Simulation summary

rhombohedral ordered CsCl0.5Br0.5 (10-10) surface (space group R-3m), thickness t = 7.4 Å / DFT (PBEsol) / ionization potential (IP) 5.07 eV
monoclinic ordered Ge0.5Si0.5O2 (0 0 1) surface (space group P21), thickness t = 7.0 Å / HSE06@PBE / ionization potential (IP) 9.42 eV